When the (100) surface of LaCuOSe (space group P4/nmm) (8.0 Å film) is calculated with PBE, the ionization potential is 3.58 eV.